DFT results

Calculations on oxygen-assisted abstraction IrH(CO)$_{4}$* + O* → IrH(CO)$_{3}$* + CO$_{2}$* on Ir(111) precovered with 7.4 O per nm² (slab area 1.61 × 10⁻¹⁴ cm² per cell) with optB88-vdW//rev-vdW-DF2 (remark: the same calculation in rev-vdW-DF2 missed its lab check on clean surfaces' barriers; an adsorbed state may be short-lived; the barrier may be too low, as DFT didn't follow the whole path; DFT didn't follow the whole path; an earlier saddle may be higher) yield an E$_{act}$ vs. separately adsorbed reactants of 0.65 eV. Calculations on the reaction NH3* + O* → NH2* + OH* on Rh(111) precovered with 9.9 O per nm² (1.01 nm² cell) with rev-vdW-DF2 (remark: this method missed its lab check on clean surfaces' barriers; the layer rearranges into a higher form than its reference, and a lower one may exist; the search may have missed a lower arrangement of the layer) yield an E$_{act}$ vs. separately adsorbed reactants of 1.53 eV. Calculations on the reaction HfCp2Cl2* + H* → HfCp2Cl* + HCl* on Hf/N-terminated HfN(100) with rev-vdW-DF2 (remark: this method missed its lab check; only an estimate, as no saddle converged; a reactant or product has no intact minimum) yield an E$_{act}$ vs. separately adsorbed reactants of 2.13 eV. With rev-vdW-DF2, we obtain for the reaction of adsorbed cyclo[CCH(O)CHCHCH] with adsorbed O to adsorbed cyclo[C(O)CCHCHCH] and OH on Cu(111) (remark: this method missed its lab check) an E$_{act}$ vs. separately adsorbed reactants of 0.58 eV. Calculations on the reaction Mo(C6H6)(CO)3* + O* → Mo(cyclo[CCHCHCHCHCH])(CO)3* + OH* on Mo(110) precovered with 9.1 O per nm² (1.75 nm² cell) with optB88-vdW//rev-vdW-DF2 (remark: the same calculation in rev-vdW-DF2 missed its lab check on clean surfaces' barriers; the barrier may be far too high, as the path may not begin at the reactant's lowest pose) yield an E$_{act}$ vs. separately adsorbed reactants of 2.93 eV.